Compound & Space group & Functional & Calculated VBM–CBM gap [eV] \\
\hline
Ba2HfS2Se2 & I4/mmm & HSE06 & 1.44 \\
CaMg2PdPt & Cmcm & HSEsol & 0.00 \\